Within r2SCAN meta-GGA, HfZrGe2Sb2 (P4mm) is found to have a density of states at the Fermi level with spin-orbit coupling of 0.33 per eV per atom.

Within r²SCAN+rVV10, trizinc diantimonide (C2/m) is found to have a density of states at the Fermi level with spin-orbit coupling of 0.014 per eV per atom.

Within r2SCAN meta-GGA, Mo4Nb4Ta3 (C2/m) is found to have a density of states at the Fermi level with spin-orbit coupling of 0.87 per eV per atom.

Ga2Ir2CoTi2Mg (P-4m2) was studied in r2SCAN meta-GGA, where its density of states at the Fermi level with spin-orbit coupling equals 0.46 per eV per atom.

Within r2SCAN meta-GGA, PtRuNi3 (P-1) is found to have a density of states at the Fermi level with spin-orbit coupling of 1.28 per eV per atom and a cohesive energy Ec including the spin-orbit interaction of 4.96 eV atom⁻¹.

Zn4RuHf5 (P4/mmm) was studied in r2SCAN meta-GGA, where its density of states at the Fermi level with spin-orbit coupling equals 0.27 per eV per atom and its cohesive energy Ec including the spin-orbit interaction equals 4.56 eV atom⁻¹.

Sc4C2SbTe (P-6m2) was studied in r2SCAN meta-GGA, where its density of states at the Fermi level with spin-orbit coupling equals 0.30 per eV per atom.

Cu5Pt (Cm) was studied in r2SCAN meta-GGA, where its density of states at the Fermi level with spin-orbit coupling equals 0.33 per eV per atom and its cohesive energy Ec including the spin-orbit interaction equals 4.16 eV atom⁻¹.